Simulation summary

r²SCAN+rVV10 with HSE06 band edges predicts that Sc_Ge in α-GeSe [Pnma] (remark: such peaks were too low in GaN; this method missed its lab check on levels) has a peak emission energy Eem for hole capture at charge -1 (if radiative) of 0.55 eV. r²SCAN+rVV10 with HSE06 band edges predicts that Se_Sb in Al4Sb3As [P-43m] (ordered phase of the alloy, optimal growth conditions for incorporation, chemical potentials of -1.65 eV (Se) and -0.48 eV (Sb) relative to their elemental references) (remark: not checked against measurements) has a formation energy (charge +1, Fermi level at VBM) of -0.33 eV, a formation energy (charge -1, Fermi level at VBM) of 3.22 eV and a formation energy with the Fermi level at midgap of 0.38 eV.